Simulation summary

## ordered Mg0.5Zn0.5Se in P-4m2, tetragonal, Rh_Mg, alloy with ordered site occupancies
r²SCAN+rVV10 results
nearest-neighbour Rh–Se distance, charge state +2: 2.41 Å
displacement of Rh from the lattice site in charge state +2: 0.01 Å
nearest-neighbour Rh–Se distance, charge state +1: 2.45 Å
displacement of Rh from the lattice site in charge state +1: 0.02 Å
nearest-neighbour Rh–Se distance, charge state 0: 2.52 Å
displacement of Rh from the lattice site in charge state 0: 0.01 Å